Calculated properties

zero-bias junction of FE Hf0.5Zr0.5O2(001) (Pca2_1) with Nb-terminated NbN(111) on both sides, 8 cation planes thick, ordered alloy, rock-salt NbN strained to fit the film, abrupt single-domain model, polarization counted from cubic fluorite, polarized from bottom to top, with one O moved from the film's outermost layer into the electrode at the bottom interface, one per 79 Å², neutral cell; r²SCAN+rVV10 (remark: not checked against measurements; an electrode reconstructed; the defect may be spread over several sites); distance of the closest zirconium atom from the vacancy site in the optimised geometry 2.26 Å; distance of the closest oxygen atom from the vacancy site in the optimised geometry 2.48 Å; distance of the closest niobium atom from the vacancy site in the optimised geometry 2.12 Å; distance of the closest nitrogen atom from the vacancy site in the optimised geometry 2.58 Å; distance of the closest hafnium atom from the vacancy site in the optimised geometry 2.62 Å; nearest Nb distance from the moved O, relaxed geometry 2.23 Å